Be-doped rock-salt MgO (4 Be replacing Mg in 16 formula units), one quasi-random cell, stress-free, space group P1 by r²SCAN+rVV10 (remark: not checked against measurements) → effective coordination number of Mg 5.8, largest displacement of Mg from its ideal site 0.25 Å, largest displacement of O from its ideal site 0.30 Å
non-crystalline InGaZnO4, O atom (neighbours Ga at 1.81 Å (which has 4 O), Ga at 1.85 Å (4 O), Zn at 2.08 Å (4 O)), defect-free, quenched sample 5, 1 eV broadening, energy scale calibrated to ZnO's measured peak by LAK with a full core hole on r²SCAN geometries (remark: not checked against measurements; a learned potential made the glass) → peak cross-section of the O K-edge absorption (the only peak) 1.34 Mb
gas-phase reaction Sn(OMe)4 + H2O → Sn(OH)(OMe)3 + MeOH by PBE0-D3(BJ) (remark: not checked against measurements) → reaction enthalpy at 298 K -2.3 kJ/mol, reaction entropy at 298 K and 1 bar 27 J/(mol K)
gaseous HfCp(NMe2)2⁺, singlet, cation of: (cyclopentadienyl)bis(dimethylamido)hafnium by ωB97X-D3(BJ) → zero-point energy 6.821 eV
Al replacing Mo at the coincidence heterointerface of the tetragonal polymorph of MoSi2, (110) face, and the Ti-terminated (111) face of TiN, one solute atom per 0.71 nm², matched at 4:9 surface cells, rotated by 0.1°, TiN strained by 0.9% and 0.6% by r2SCAN (remark: this method missed its lab check; an idealized interface, with no sites tried inside the TiN; the conductor would break within itself first) → Rice-Wang change in the work of separation per solute atom (negative if embrittling) (solute on the TiN fracture surface) 0.00 eV, change in the work of separation per area (solute on the TiN fracture surface) 0.00 J/m²
gaseous PMe2(OtBu), name: (tert-butoxy)dimethylphosphine by ωB97X-D3(BJ) → Hirshfeld charge on the P atom 0.17 e, Hirshfeld charge on each methyl ligand -0.03 e, Hirshfeld charge on the tert-butoxo ligand -0.11 e
gaseous PN, name: phosphorus mononitride by binary-encounter-Bethe (BEB) theory on Hartree-Fock orbitals with an ωB97M-V threshold (remark: not checked against measurements) → electron-impact ionization rate coefficient (Maxwellian electrons, kT = 2 eV) 8.7e-17 m³/s, electron-impact ionization rate coefficient (Maxwellian electrons, kT = 3 eV) 8.7e-16 m³/s, electron-impact ionization rate coefficient (Maxwellian electrons, kT = 5 eV) 6.4e-15 m³/s, electron-impact ionization rate coefficient (Maxwellian electrons, kT = 10 eV) 3.4e-14 m³/s
gas-phase reaction TeEt2 → TeEt + Et by a collision-limit estimate on ωB97M(2)//PBE0-D3(BJ) (remark: not checked against measurements) → log10 of an upper bound on the high-pressure rate constant in s⁻¹ (200 °C) -4.6, log10 of an upper bound on the high-pressure rate constant in s⁻¹ (300 °C) -0.3, log10 of an upper bound on the high-pressure rate constant in s⁻¹ (400 °C) 2.7